DFT-r2SCAN gives Hf2TiO6 (P42/mnm) an elongation of the equilibrium shape of 1.48, a flatness of the equilibrium shape of 1, a share of the equilibrium shape on its main form of face of 60 %, a mean surface energy of the equilibrium shape of 1.132 J/m², a formation energy of a 5 nm particle of -3.479 eV per atom and a sphericity of the equilibrium shape of 0.88.

r2SCAN+rVV10 gives half-Heusler BiLiMg (F-43m) an elongation of the equilibrium shape of 1, a flatness of the equilibrium shape of 1, a mean surface energy of the equilibrium shape of 0.576 J/m², a formation energy of a 5 nm particle of -0.411 eV per atom and a sphericity of the equilibrium shape of 0.93.

DFT-r2SCAN gives TaPt6Zn (P4/mmm) an elongation of the equilibrium shape of 1, a flatness of the equilibrium shape of 1.116, a mean surface energy of the equilibrium shape of 2.06 J/m², a formation energy of a 5 nm particle of -0.393 eV per atom and a sphericity of the equilibrium shape of 0.94.

r2SCAN+rVV10 gives Sc5Te4 (I4/m) an elongation of the equilibrium shape of 1.71, a flatness of the equilibrium shape of 1, a share of the equilibrium shape on its main form of face of 58 %, a mean surface energy of the equilibrium shape of 0.62 J/m², a formation energy of a 5 nm particle of -1.014 eV per atom and a sphericity of the equilibrium shape of 0.87.

DFT-r2SCAN gives IrO4Y (P2_1/c) an elongation of the equilibrium shape of 1.08, a flatness of the equilibrium shape of 1.1, a share of the equilibrium shape on its main form of face of 22 %, a mean surface energy of the equilibrium shape of 1.272 J/m², a formation energy of a 5 nm particle of -1.982 eV per atom and a sphericity of the equilibrium shape of 0.93.

DFT-r2SCAN predicts that Al8Fe4La (I4/mmm) has an elongation of the equilibrium shape of 1.01, a flatness of the equilibrium shape of 1, a share of the equilibrium shape on its main form of face of 28 %, a mean surface energy of the equilibrium shape of 1.642 J/m², a formation energy of a 5 nm particle of -0.140 eV per atom and a sphericity of the equilibrium shape of 0.96.

r2SCAN+rVV10 predicts that Nb2ReTa3 (Cmmm) has an elongation of the equilibrium shape of 1.01, a flatness of the equilibrium shape of 1.01, a mean surface energy of the equilibrium shape of 3.05 J/m², a formation energy of a 5 nm particle of 0.232 eV per atom and a sphericity of the equilibrium shape of 0.95.

r2SCAN+rVV10 gives YCoZn11 (C2/m) an elongation of the equilibrium shape of 1, a flatness of the equilibrium shape of 1.058, a mean surface energy of the equilibrium shape of 1.46 J/m², a formation energy of a 5 nm particle of -0.030 eV per atom and a sphericity of the equilibrium shape of 0.96.

r2SCAN+rVV10 gives AuBi5Sr8 (I-4) an elongation of the equilibrium shape of 1.08, a flatness of the equilibrium shape of 1, a share of the equilibrium shape on its main form of face of 26 %, a mean surface energy of the equilibrium shape of 0.67 J/m², a formation energy of a 5 nm particle of -0.885 eV per atom and a sphericity of the equilibrium shape of 0.96.

r2SCAN+rVV10 gives AgAlCd2Se4 (I-42m) an elongation of the equilibrium shape of 1.02, a flatness of the equilibrium shape of 1, a share of the equilibrium shape on its main form of face of 35 %, a mean surface energy of the equilibrium shape of 0.52 J/m², a formation energy of a 5 nm particle of -0.612 eV per atom and a sphericity of the equilibrium shape of 0.94.

DFT-r2SCAN gives MnO4Sr2 (I4/mmm) an elongation of the equilibrium shape of 1, a flatness of the equilibrium shape of 1.58, a share of the equilibrium shape on its main form of face of 45 %, a mean surface energy of the equilibrium shape of 0.95 J/m², a formation energy of a 5 nm particle of -2.667 eV per atom and a sphericity of the equilibrium shape of 0.85.

DFT-r2SCAN predicts that N2ScTi (R-3m) has an elongation of the equilibrium shape of 1.01, a flatness of the equilibrium shape of 1, a share of the equilibrium shape on its main form of face of 100 %, a mean surface energy of the equilibrium shape of 1.407 J/m², a formation energy of a 5 nm particle of -1.931 eV per atom and a sphericity of the equilibrium shape of 0.81.